Calculated properties

crystal	space group	system	functional	remark	result
monoclinic HfO2	P2_1/c	defect pair of W substituting for Hf and Si substituting for Hf, charge -1, spin 1/2, about C1 symmetry, nucleus: Hf with 7 O at 2.05 to 2.26 Å, 3.37 Å from the atom with the most spin	DD-PBE0 on HSE06 geometries	hardly checked against measurements for such a metal; may be spin-contaminated; the isotropic part lacks core polarization	¹⁷⁷Hf isotropic hyperfine parameter a_iso 27.0 MHz; dipolar ¹⁷⁷Hf hyperfine coupling constant T (A∥ = a_iso + 2T) -0.73 MHz
α-quartz SiO2	P3_221	defect pair of Hf substituting for Si and C substituting for Si, charge +1, spin 1/2, about C1 symmetry, nucleus: C with 3 O at 1.25 to 1.30 Å, part of the defect, 2.6 Å from the atom with the most spin	DD-PBE0 on HSE06 geometries	-	A_iso(¹³C) -0.24 MHz; ¹³C anisotropic hyperfine parameter b (A∥ = a + 2b) 1.06 MHz; net spin within the atom's Voronoi cell 0.000 electrons
diamond (110) (H-terminated apart from the reacting site)	-	reaction BH3(g) → BH2* + H* (dissociative adsorption) at two bonded surface atoms (bare C and bare C), in-plane supercell area 1.07 nm²	r2SCAN+rVV10	not checked against measurements	E_ads before reaction (negative = bound) -1.50 eV; reaction energy ΔE, separated reactants → product -3.10 eV
reaction cyclo[CH2CHCHCHCHCH]* → C6H6* + H* on Si/Ti-terminated C54-TiSi2(131) (axes a < b < c)	-	-	rev-vdW-DF2	this method missed its lab check	energy barrier for the surface reaction from the adsorbed initial state 0.70 eV
gaseous Ir(PF3)	-	name: (trifluorophosphine)iridium	G0W0@ωB97X-D3(BJ)//ωB97X-D3(BJ)	not checked against measurements	binding energy of the occupied level numbered 1 from the HOMO, degenerate sets counted once 8.1 eV; binding energy of the occupied level numbered 2 from the HOMO, degenerate sets counted once 8.6 eV; binding energy of the occupied level numbered 3 from the HOMO, degenerate sets counted once 8.9 eV; binding energy of the occupied level numbered 4 from the HOMO, degenerate sets counted once 9.0 eV; binding energy of the occupied level numbered 5 from the HOMO, degenerate sets counted once 9.6 eV; binding energy of the occupied level numbered 6 from the HOMO, degenerate sets counted once 10.1 eV
InP	F-43m	primary In recoil, 4 P nearest neighbours, 144-atom supercell at 0 K, initial velocity ~3° from [111] and 3° from the vector to one of those neighbours, aimed to miss the P atom 2.5 Å ahead by 0.1 Å	r2SCAN molecular dynamics	-	highest kinetic energy reached by any atom except the primary knock-on atom after a recoil of 6.91 eV 3.1 eV; highest kinetic energy reached by any atom except the primary knock-on atom after a recoil of 8.29 eV 3.9 eV; highest kinetic energy reached by any atom except the primary knock-on atom after a recoil of 9.95 eV 4.8 eV; highest kinetic energy reached by any atom except the primary knock-on atom after a recoil of 10.9 eV 5.3 eV; highest kinetic energy reached by any atom except the primary knock-on atom after a recoil of 11.9 eV 5.9 eV
reaction ScCp2Cl(g) + 5/14 Si3H8(g) → ScSi(s) + 2 CpH(g) + 1/14 SiCl2(g) + 6/7 HCl(g)	-	-	r2SCAN+rVV10//rev-vdW-DF2	this method missed its lab check, putting depositions too far uphill	E_elec(products) − E_elec(reactants) 2.66 eV; ΔrG at 200 °C, pi = 1 bar for every gas 1.71 eV; ΔrG at 300 °C, pi = 1 bar for every gas 1.51 eV; ΔrG at 400 °C, pi = 1 bar for every gas 1.32 eV
BeSe	F-43m	tensile axis ∥ [110], all other σij = 0	DFT-r2SCAN	-	true tensile stress σ at ε = 15% 13.5 GPa; true tensile stress σ at ε = 17.5% 14.4 GPa; true tensile stress σ at ε = 20% 15.0 GPa; true tensile stress σ at ε = 22.5% 15.4 GPa; true tensile stress σ at ε = 25% 15.5 GPa; true tensile stress σ at ε = 27.5% 15.5 GPa
otherwise clean Si(001)-2×1 with a top layer of Ge	-	reaction CH2* → CH* + H* (decomposition of an adsorbed fragment; the group's H moves to a surface Ge atom that is three or more bonds from its site) bridging neighbouring atoms of two dimers in one row (Ge and Ge), A_cell = 2.36 nm²	HSE06-D3(BJ)//r2SCAN+rVV10	not checked against measurements; a state with two lone dangling bonds may have a lower, spin-polarized form; the surface rearranged as it relaxed	reaction energy ΔE 1.64 eV
product complex of the gas-phase protolysis Mo((CH3)3CN)2(N(CH3)2)2 + HCOOH → Mo((CH3)3CN)2(N(CH3)2)(HCOO) + HN(CH3)2	-	in the singlet electronic state	ωB97X-D3(BJ)	-	scissile Mo–N bond distance 2.27 angstrom; bond order (Mayer) of the Mo–N bond broken on going from reactants to products 0.45; scissile H–O bond distance 1.84 angstrom; bond order (Mayer) of the H–O bond broken on going from reactants to products 0.11; r_Mo–O (bond formed during the reaction) 2.13 angstrom; Mayer bond order of the Mo–O bond formed in the reaction 0.50
interstitial H atom in the vicinity of the a-La2O3/a-SiO2 interface	-	5.5 Å deep in the a-La2O3 layer measured from interface 1, with bonds to 1 La and 1 O when charged +2, and to 4 La when charged -1	DFT-HSE06	one site in one model; this method missed its lab check	A_iso(17O) of the atom with the highest spin population, q = +2 -83.6 MHz
unsaturated bond on a Si atom bonded to three other Si atoms, close to the interface of HfO2 on Si(001)	-	0.7 Å into the Si from interface 2, the lower (001) face of Si against HfO2, total charge 0, reaction: Si• + H2O → Si-OH + H	r2SCAN+rVV10 + transition-state theory with a kT/h prefactor	one path at one site in one model; the bonds that change differ from those named; the released atom ends up bonded, not free; only one step of a longer route, starting from an intermediate; not checked against measurements	zero-point-corrected log10 of the reverse reaction rate in s⁻¹ at 125 °C -6.4; zero-point-corrected log10 of the reverse reaction rate in s⁻¹ at 400 °C 1.7
amorphous In-Ga oxide (In:Ga = 2:1)	-	In atom (neighbours O at 2.07, 2.07, 2.07, 2.11 and 2.34 Å; nearest metal Ga at 3.09 Å), defect-free, quenched sample 6	HSE06 ΔSCF on r2SCAN geometries	not checked against measurements; a learned potential made the glass	In 3d chemical shift in binding energy, referenced to the average of all In sites in the defect-free film 0.00 eV
clean β-Ga2O3(010)	-	reaction Ga(SCH3)3* + 3 H* (on O) → Ga vacancy holding 3 H + Ga(SCH3)3(g) at a top Ga atom (originally bonded to 3 O), 1.37 nm² slab cell	RPBE//r2SCAN+rVV10	not checked against measurements; a state may be metastable; the surface is metastable, as it has a lower form	desorption energy of the etching product 1.25 eV
a-InZnO (In:Zn = 5:1)	-	In atom (bonded to 5 O at 2.06 to 2.23 Å), quenched sample no. 3, free of defects	LAK on r2SCAN geometries	such values missed their lab check, which had only other elements; a learned potential made the glass	indium-115 quadrupolar coupling C_Q 285 MHz
w-AlN	-	defect pair of a native N interstitial and Zr substituting for Al, charge +1, spin 1/2, about C1 symmetry, nucleus: N with 1 N at 1.34 Å, 1 Al at 1.79 Å and 1 Zr at 2.06 Å, part of the defect and with the most spin	DFT-HSE06	-	isotropic hyperfine parameter A_iso of ¹⁴N 22.0 MHz; nitrogen-14 anisotropic hyperfine parameter (A∥ − a)/2 30.1 MHz; ¹⁴N NQCC -4.11 MHz; quadrupolar asymmetry parameter ηQ 0.04; net spin within the atom's Voronoi cell 0.577 electrons; s-orbital spin population in the atom's PAW sphere 0.015 electrons
MoO2Br2 adsorbed on the Si-terminated Mo3Si(110) surface precovered with 8.9 Si atoms/nm²	-	slab cell with a surface area of 1.35 nm²	optB88-vdW//rev-vdW-DF2	the same calculation in rev-vdW-DF2 missed its lab check on clean surfaces	binding energy to the surface (negative if bound) -2.73 eV
ZB GaAs	-	defect pair of a vacancy on the As sublattice and Si substituting for As, spin magnetic moments of 0 and 1 μB in charge states +2 and +1, respectively	HISS	one charge is never the lowest (negative U)	mass-weighted atomic displacement between the relaxed +2 and +1 charge states 5.22 amu^½ Å; largest atomic displacement between the +2 and +1 charge states 0.55 angstrom
NbAl3	I4/mmm	D022 structure, uniaxial tension along [001] at a constant hydrostatic pressure of 8 GPa, all other stress components relaxed, stress and strain measured from the hydrostatic state	DFT-r2SCAN	past the first instability in r2SCAN	shortest interatomic distance d(Nb–Al) at the highest stress for pairs that were neighbours before straining 2.6 angstrom; maximum Nb–Al bond length at peak stress (bonds as defined in the unstrained crystal) 3.25 angstrom; shortest Al–Al bond length at peak stress among bonds present in the unstrained crystal 2.6 angstrom; d_max(Al–Al) at peak stress over the neighbour pairs of the undeformed lattice 3.25 angstrom
the gas-phase protolysis IrCl(CO)3 + HI → IrI(CO)3 + HCl	-	-	PW6B95-D3(BJ)//ωB97X-D3(BJ)	the same calculation in ωB97M-V missed its lab check on transition metals' reaction enthalpies	reaction enthalpy ΔHr (298 K) -36.5 kJ/mol
TiN(111), with a full layer of NH in the places of the next N	-	one impact of a neutral 25 eV Ar atom, incident along the normal, on a line that passes 1.44 Å from H 1.0 Å above the top and 1.54 Å from H 1.0 Å above the top, slab at 0 K	r2SCAN molecular dynamics	not checked against measurements; one trajectory, not a mean	number of broken bonds remaining in the slab 0.00
IrSi	Pnma	K migration by the vacancy mechanism, on Si's site, paired with a vacancy of Si, axes b < a < c, rich limits set by the pure elements or spontaneous vacancies, ignoring other compounds	optB86b-vdW on r2SCAN geometries	the same calculation in r2SCAN missed its lab check; the whole cell distorts, so it may depend on the cell's size; may not be converged with the cell's size; an upper bound; diffusion in real samples may be far faster	activation energy of diffusion with equilibrium vacancies, Ir-rich 2.46 eV; activation energy of diffusion with equilibrium vacancies, Si-rich 3.75 eV
Ir substituting for one Ta atom at a depth of 3.3 Å in Si-terminated TaSi2(10-12)	-	-	BEEF-vdW on rescaled rev-vdW-DF2 geometries	the same calculation in rev-vdW-DF2 missed its lab check on pure metals	formation energy of substitutional Ir on the Ta site (referenced to the elemental solids) 0.72 eV; energy of the impurity at this site relative to the same kind of site 4.2 Å deep (negative means more stable here) -0.37 eV
initially bare Si(111), with adatoms and rest atoms (2×2), after adsorbing 5.9 HF per nm²	-	removal of one surface atom as SiF4(g), 1.53 nm² cell	r2SCAN+rVV10	not checked against measurements; a rebuilt layer, which a real surface needn't reach; an upper bound	ΔE_rem (minimum over sites found, any ligands supplied by the surface) 7.14 eV